Crystal	Symmetry	System	Theory	Result
GaN (gallium nitride)	-	(Ge_Ga + F_N) complex, charge +1	r2SCAN	QTAIM charge of a single Ga atom 2.3 Å away from the defect centre 1.62 e; mean Bader charge per atom for 2 Ga atoms lying 2.4 Å from the defect center 1.64 e; mean Bader charge per atom for 2 N atoms lying 2.8 Å from the defect center -1.60 e; QTAIM charge of a single N atom 2.9 Å away from the defect centre -1.60 e; QTAIM charge of a single N atom 3.1 Å away from the defect centre -1.60 e; QTAIM charge of a single Ga atom 3.1 Å away from the defect centre 1.62 e
β-Ga2O3	C2/m	N on O's site, charge -1, on the O site with 4 Ga at 1.87 to 2.07 Å, atom: Ga with 1 N at 1.85 Å and 3 O at 1.87 Å, 1.8 Å from the defect	r2SCAN	QTAIM atomic charge of Ga in the ground state 1.82 e; change in Ga Bader charge relative to the perfect crystal -0.09 e